* wurtzite aluminum nitride, sodium-on-aluminum substitution (Na_Al), charge +1, spin 3/2, about C3v symmetry, nucleus: N with 3 Al at 1.86 Å and 1 Na at 2.22 Å, 3.49 Å from the atom with the most spin: r²SCAN on HSE06 geometries ¹⁴N nuclear quadrupole coupling constant 1.95 MHz, net unpaired spin inside the atomic Voronoi polyhedron 0.328 electrons
* wurtzite gallium nitride, hydrogen-arsenic pair (H_i–As_N), charge 0, spin 1/2, about Cs symmetry, nucleus: N with 1 H at 1.06 Å and 3 Ga at 1.90 Å, 2.87 Å from the atom with the most spin: r²SCAN on HSE06 geometries (remark: this charge is never the stable one) ¹⁴N nuclear quadrupole coupling constant 0.85 MHz, net unpaired spin inside the atomic Voronoi polyhedron 0.154 electrons
* beta-silicon nitride, scandium-on-silicon substitution (Sc_Si), charge 0, spin 1/2, about Cs symmetry, nucleus: N with 3 Si at 1.75 to 1.77 Å, 2.83 Å from the atom with the most spin, mean of 2 alike: r²SCAN on HSE06 geometries ¹⁴N nuclear quadrupole coupling constant -1.23 MHz, net unpaired spin inside the atomic Voronoi polyhedron 0.112 electrons